DFT results

With HSE06 hybrid DFT, we obtain for HgB2SnO6 (R-3, rhombohedral) a hole conductivity effective mass (directional harmonic mean) of 1.582 m0.

With HSE06 hybrid DFT, we obtain for AuAlGeSe4 (C2, monoclinic) (remark: doubtful) a hole conductivity effective mass (directional harmonic mean) of 1.249 m0.

With TASK, we obtain for Cd2Si2SbPAs2 (C2, monoclinic) a hole conductivity effective mass (directional harmonic mean) of 0.197 m0.

With mTASK, we obtain for BeZnS2 (Pmc2_1, orthorhombic) a hole conductivity effective mass (directional harmonic mean) of 0.656 m0.

Calculations on Cs2InBiI6 (R-3, rhombohedral) with DFT (PBEsol) yield a hole conductivity effective mass (directional harmonic mean) of 0.058 m0.

Calculations on Ga4AlP3As2 (R3m, rhombohedral) with r²SCAN+SOC yield a hole conductivity effective mass (directional harmonic mean) of 0.198 m0.

With r2SCAN meta-GGA, we obtain for Fr3CuAg2Sb2 (C2/m) a hole conductivity effective mass (directional harmonic mean) of 0.752 m0, a G_VRH of 5.86 GPa, an isotropic Young's modulus in the Voigt–Reuss–Hill (VRH) scheme of 15.81 GPa, a Voigt-Reuss-Hill Poisson ratio ν_VRH of 0.349, a polycrystalline longitudinal sound velocity of 1.982 km s⁻¹ and a S-wave velocity of the polycrystalline material of 0.956 km s⁻¹.

With r2SCAN meta-GGA, we obtain for MgZn3C4N8 (R-3m, rhombohedral) a hole conductivity effective mass (directional harmonic mean) of 0.690 m0 and a formation energy referenced to the R-3m phases of MgCN2 and ZnCN2 of 0.734 meV atom⁻¹.

With optB88-vdW, we obtain for Li6Be3Si2Ge (Imm2) a hole conductivity effective mass (directional harmonic mean) of 0.124 m0, a G_VRH of 55.11 GPa, an isotropic Young's modulus in the Voigt–Reuss–Hill (VRH) scheme of 127.4 GPa, a highest phonon frequency at q = 0 for the cell used in the calculation of 495.1 1/cm, a Voigt-Reuss-Hill Poisson ratio ν_VRH of 0.156 and a polycrystalline longitudinal sound velocity of 7.736 km s⁻¹.

With r2SCAN meta-GGA, we obtain for MgHgS2 (Pmn21) (remark: doubtful) a hole conductivity effective mass (directional harmonic mean) of 0.687 m0.

Calculations on Sc2InAlN4 (P4mm, tetragonal) with MS-PBEl yield a hole conductivity effective mass (directional harmonic mean) of 0.569 m0.

Calculations on MgZnC2N4 (I2_12_12_1, orthorhombic) with mBJ (remark: doubtful) yield a hole conductivity effective mass (directional harmonic mean) of 2.634 m0.

With DFT (PBEsol), we obtain for RbSnTe2S (P-1) a hole conductivity effective mass (directional harmonic mean) of 0.386 m0, a G_VRH of 6.45 GPa, an isotropic Young's modulus in the Voigt–Reuss–Hill (VRH) scheme of 16.96 GPa, a Voigt-Reuss-Hill Poisson ratio ν_VRH of 0.315 and a polycrystalline longitudinal sound velocity of 2.251 km s⁻¹.

Calculations on Ga5SbAs2Se3 (Pmm2, orthorhombic) with mTASK yield a hole conductivity effective mass (directional harmonic mean) of 0.213 m0.

Calculations on InGaSSe (P2/m) with r2SCAN meta-GGA (remark: doubtful: it relaxed to a cell whose proportions differ from the given one's by over 8%) yield a hole conductivity effective mass (directional harmonic mean) of 0.483 m0, a G_VRH of 17.00 GPa, an isotropic Young's modulus in the Voigt–Reuss–Hill (VRH) scheme of 41.86 GPa, a Voigt-Reuss-Hill Poisson ratio ν_VRH of 0.231 and a polycrystalline longitudinal sound velocity of 3.180 km s⁻¹.

Calculations on MgCd2ZnTeS3 (Cm, monoclinic) with r2SCAN meta-GGA yield a hole conductivity effective mass (directional harmonic mean) of 0.398 m0 and a formation energy referenced to the P-42m phases of MgCd2ZnTe4 and MgCd2ZnS4 of 38.65 meV atom⁻¹.

With r2SCAN meta-GGA, we obtain for MgZn5STe5 (Pm, monoclinic) a hole conductivity effective mass (directional harmonic mean) of 0.280 m0.

Calculations on MgBePb2As4 (I-4, tetragonal) with HSE06 hybrid DFT yield a hole conductivity effective mass (directional harmonic mean) of 0.095 m0.

Calculations on SrMgCuF8 (Cm, monoclinic) with DFT (PBEsol) (remark: doubtful: the gap is so narrow that the bands may be inverted) yield a hole conductivity effective mass (directional harmonic mean) of 3.184 m0.

With rev-vdW-DF2, we obtain for ZrHf2Se5S (Cm, monoclinic) a hole conductivity effective mass (directional harmonic mean) of 0.301 m0, a G_VRH of 24.65 GPa, an isotropic Young's modulus in the Voigt–Reuss–Hill (VRH) scheme of 59.71 GPa, a highest phonon frequency at q = 0 for the cell used in the calculation of 287.5 1/cm, a formation energy referenced to the P-31m phases of ZrHf2Se6 and ZrHf2S6 of 1.223 meV atom⁻¹ and a Voigt-Reuss-Hill Poisson ratio ν_VRH of 0.211.

Calculations on Rb2BaCd2Se2S2 (Cm, monoclinic) with AK13 (remark: doubtful) yield a hole conductivity effective mass (directional harmonic mean) of 1.787 m0.

Calculations on CsRbK4Br6 (C2/m, monoclinic) with r2SCAN meta-GGA yield a hole conductivity effective mass (directional harmonic mean) of 1.499 m0 and a formation energy referenced to the P-3m1 phases of CsK2Br3 and RbK2Br3 of 1.924 meV atom⁻¹.

With HISS, we obtain for a two-dimensional crystal of CuSO4 (P2_1/m, monoclinic) (layer count 2) (remark: not the ground state; doubtful) a hole conductivity effective mass (directional harmonic mean) of 2.245 m0.

Calculations on a two-dimensional crystal of SnTeS4 (C2/m, monoclinic) (layer count 3) with r²SCAN+D3(BJ) yield a hole conductivity effective mass (directional harmonic mean) of 0.522 m0.